{"formula": "La3Sb2Se", "sg": "P-3m1, #164", "xc": "PET-OMat-S (machine-learned potential)", "volume [A^3/atom]": 32.8}
{"formula": "Hg2CuTi-type Ti2CoGa", "xc": "SevenNet-l3i5 (machine-learned potential)", "volume [A^3/atom]": 14.2}
{"formula": "Mg4AuAg2", "sg": "R-3m, #166", "xc": "HSEsol+SOC", "calculated band gap [eV]": 0.00}
{"formula": "VMoPt4", "sg": "Pmmm, #47", "xc": "optB86b-vdW", "remark": "doubtful: it includes the strain energy of another functional's geometry", "formation energy from the elements [eV per atom]": -0.47}